Calculated properties

| compound | system | functional | remark | result |
|---|---|---|---|---|
| gas-phase SiCl$_2$(OH)⁺ production via e⁻ + SiCl$_2$(OH)$_2$ → SiCl$_2$(OH)⁺ + OH + 2e⁻ | - | B2GP-PLYP-D3(BJ)//ωB97X-D3(BJ) | not checked against measurements | thermodynamic threshold (T = 0 K) 13.07 eV |
| bare a-InGaZnO$_4$ surface | N atom (in C8H24N4Ta; bonded to 2 C and Ta; N-C 1.45 to 1.46 Å, N-Ta 2.00 Å; one of 2 alike) of the adsorbed product of the step Ta(NMe2)5 → Ta(NMe2)4* + NMe2*, adsorbed at a surface density of 0.86 × 10¹⁴ per cm² | HSE06 ΔSCF on r2SCAN+rVV10 geometries | its lab check passed, but had no case like this; one small patch, and a learned potential made the glass; the product may have lower forms | N 1s binding energy (referenced to the vacuum level of the adsorbate-free surface, calibrated to one measured line) 404.03 eV |
| α-cristobalite SiO$_2$(101) surface with 2.4 trimethylsiloxy and 2.4 OH groups per nm² | band of the antisymmetric Si-O stretch of O bonded to two Si (the lower in wavenumber of 2 such; 3 modes per cell), 1.6 nm² supercell | r2SCAN+rVV10 | such values missed their lab check in r2SCAN+rVV10; one of several forms of this termination | ω$_{harm}$ (lowest mode of the band) 1043 cm⁻¹; highest harmonic frequency in the band 1080 cm⁻¹; ν̃_harm (E ⊥ surface) 1073 cm⁻¹; ω$_{harm}$ (E ∥ surface) 1056 cm⁻¹ |
| bare TiN(100) | (benzene)(1,3-cyclohexadiene)ruthenium adsorbed on a full inhibitor layer of bis(dimethylamino)dimethylsilane (bound by SiMe2(NMe2)2 → SiC4H12N* + C2H6N*; 1.1 per nm²), less one molecule per cell,, 1.78 nm² cell | transition-state theory on optB88-vdW//r2SCAN+rVV10 | not checked against measurements; with estimated vibrations | Arrhenius E$_a$ for molecular desorption at 250 °C 0.93 eV; log10 of the rate coefficient for molecular desorption in s⁻¹ at 150 °C 6.8; log10 of the rate coefficient for molecular desorption in s⁻¹ at 250 °C 8.9; log10 of the rate coefficient for molecular desorption in s⁻¹ at 350 °C 10.3 |